First-principles data

Compound & Symmetry & Method & Remark & ΔE_mix vs. I-4m2 Y2VAsO8 and I-4m2 Sc2VAsO8 [meV per atom] \\
\hline
YScVAsO8 & I-4m2, no. 119 & WC & doubtful: it includes the strain energy of another functional's geometry & 28.75 \\